Crystal, Space group, Theory, Remark, Cell volume per atom [Å^3/atom]
LuDyO4, Cm, SevenNet-0 (machine-learned potential), doubtful: it relaxed to a cell whose proportions differ from the given one's by over 8%, 12.5